Calculated properties

Task: estimate the LDA result for OsCu5 in Cmmm.
Answer: near-Fermi-level density of states (DOS, window half-width ≈ 0.2 eV) 0.708 states/eV per atom